C₂H₅NO₂ (P2₁), P = 4 GPa by r²SCAN+rVV10 → enthalpy relative to the P31 phase -0.700 meV atom⁻¹